First-principles data

| Compound | System | Method | Remark | Core-level S 2p3/2 binding-energy shift (relative to S bonded to H and C in gaseous MeSH) [eV] |
|---|---|---|---|---|
| hydroxylated anatase TiO$_{2}$(001) at a terminal OH coverage of 4.7 nm⁻² | S atom (bonded to H and C, and to Ti of the surface) of intact adsorbed MeSH, coverage 0.78 per nm² | HSE06 ΔSCF on r²SCAN+rVV10 geometries | not checked against measurements; the real surface's full reconstruction is left out | -0.16 |